Computed values

With DFT (r2SCAN), we obtain for bulk AlAs (F-43m) in which 3.12% of the aluminum sites are occupied by silicon (impurity density 6.8×10²⁰ cm⁻³) (periodic array of neutral dopants, at the undoped r2SCAN lattice, site symmetry -43m) (remark: not checked against measurements) an avg. NN bond length at the Si atom of 2.413 Å, a Si displacement from the substitutional site of 0.00 Å and an average first-shell distance around the replaced atom in the undoped lattice of 2.459 Å.